{"formula": "BAlSbAs", "sg": "Cm, no. 8", "xc": "LDA", "remark": "doubtful: it includes the strain energy of another functional's geometry", "ΔE relative to the Pm ordered structure (50% unlike pairs) [meV/atom]": -38.88}